First-principles data

r2SCAN+rVV10 run on orthorhombic CuGeAsS (Pmn21) finished: shear modulus μ = 39 GPa, elastic modulus = 102 GPa